First-principles data

Formula  Case  Method  Remark  Thermochemical threshold at 0 K [eV]
gas-phase dissociative electron attachment e⁻ + Ir(hfac)(CO)2 → Ir(hfac)(CO)⁻ + CO  hfac: hexafluoroacetylacetonato  PBE0-D3(BJ)//ωB97X-D3(BJ)  not checked against measurements  0.68
gas-phase reaction e + SnCl₂(OH₂) → H₂O⁺ + SnCl₂ + 2e  -  PBE0-D3(BJ)//ωB97X-D3(BJ)  not checked against measurements  13.04
dissociative electron attachment to gas-phase SnCl₂(OH)₂ producing SnCl₂(OH)⁻ and OH  -  r2SCAN-D4//ωB97X-D3(BJ)  not checked against measurements  -0.20
the gas-phase dissociative electron attachment e⁻ + SeI → Se⁻ + I  -  B2GP-PLYP-D3(BJ)//ωB97X-D3(BJ)  not checked against measurements  0.00
gas-phase DEA reaction TaF₃(NH₂) + e⁻ → TaF₂(NH₂)⁻ + F  -  ωB97M-V//ωB97X-D3(BJ)  not checked against measurements  5.21
gas-phase EI fragmentation pathway InF₂I + e⁻ → InF₂ + I⁺ + 2e⁻  -  B2GP-PLYP-D3(BJ)//ωB97X-D3(BJ)  not checked against measurements  12.89
gas-phase electron-impact dissociative ionization TiCl + e⁻ → Cl⁺ + Ti + 2e⁻  -  r2SCAN-D4//ωB97X-D3(BJ)  not checked against measurements; a ground state's spin is unsure  18.18
the gas-phase ion-pair formation e⁻ + TiHCl2 → TiHCl⁺ + Cl⁻ + e⁻  -  B2GP-PLYP-D3(BJ)//ωB97X-D3(BJ)  not checked against measurements  8.97
dissociative electron attachment to gas-phase Mo(OH)₄ producing Mo(OH)₃⁻ and OH  -  PBE0-D3(BJ)//ωB97X-D3(BJ)  not checked against measurements  2.86
the gas-phase ion-pair formation e⁻ + MgClBr → MgCl⁺ + Br⁻ + e⁻  -  CCSD(T)//ωB97X-D3(BJ)  not checked against measurements  8.55
gas-phase ion-pair formation e⁻ + GaMe2(NH3) → GaMe(NH3)⁺ + CH3⁻ + e⁻  -  PBE0-D3(BJ)//ωB97X-D3(BJ)  not checked against measurements  8.29
gas-phase dissociative ionization e⁻ + 2-C4F8 → CF3CFCCF3 + F⁺ + 2 e⁻  parent molecule: (E)-octafluoro-2-butene  ωB97M-V//ωB97X-D3(BJ)  -  22.55
electron-impact cracking of MoF₃Cl gas to MoF₂Cl⁺ + F + 2e⁻  -  CCSD(T)//ωB97X-D3(BJ)  not checked against measurements  13.77
dissociative electron attachment to gas-phase Sn(SiH₃)₃ producing Sn(SiH₃)₂⁻ and SiH₃  -  B2GP-PLYP-D3(BJ)//ωB97X-D3(BJ)  not checked against measurements  0.13
H⁻ production by DEA to gas-phase NiHCl with NiCl as the neutral fragment  -  CCSD(T)//ωB97X-D3(BJ)  not checked against measurements  1.75
gas-phase dissociative electron attachment e⁻ + Ti(OEt)4 → Ti(OEt)3⁻ + OEt  -  r2SCAN-D4//ωB97X-D3(BJ)  not checked against measurements; a structure keeps a stray imaginary mode  4.05